Computed values

[Pb(C$_3$H$_4$N$_2$)(OH)(H$_2$O)$_2$]+ in water, distorted seesaw, singlet, ligand bound by 1 ring N, protonated at ring N; ligand, in any protonation state: pyrazole; B3LYP-D4/C-PCM with no outer waters; lead–ring nitrogen bond length 2.475 Å; d(Pb–OH) 2.252 Å; shortest Pb–O(aqua) bond length 2.634 Å; max. lead–water bond length r(Pb–O$_w$) 2.652 Å